{"compound": "Pd₂CuSn₄", "space_group": "R3̄m, no. 166", "method": "PET-MAD-S 1.6 (machine-learned potential)", "formation energy per atom [eV per atom]": -0.27}
{"compound": "Cu3AuSn6", "space_group": "R-3m", "method": "GGA-PBEsol", "mean atomic volume [Å³ per atom]": 21.1}